At the PBEsol on HSE06 geometries level, C on O's site next to Sc on Hf's site in HfZrO4 in Pc (polar orthorhombic phase, Hf and Zr in alternate (001) planes, charge +2, spin 1/2, on the O site with 1 Hf and 2 Zr at a mean 2.11 Å, about C1 symmetry, nucleus: Zr with 7 O at 2.09 to 2.26 Å, 3.21 Å from the atom with the most spin) (remark: the sign means little, as η is near 1) shows a ⁹¹Zr quadrupole coupling constant CQ of 20.8 MHz.
At the DD-PBE0 on HSE06 geometries level, La on Zr's site next to N on O's site in monoclinic ZrO2 in P21/c (charge +3, spin 1/2, on the O site with 3 Zr at a mean 2.09 Å, about C1 symmetry, nucleus: Zr with 7 O at 2.04 to 2.44 Å, 3.41 Å from the atom with the most spin) shows a ⁹¹Zr quadrupole coupling constant CQ of -42.9 MHz and a local spin population from Voronoi analysis of 0.008 electrons.